formula  space group  functional  result
SnSi₇  R3, no. 146  LDA  energy of formation 0.16 eV/atom
Cu₂InGaO₄  P3̄m1, no. 164  LDA+U  calculated smallest direct gap 1.715 eV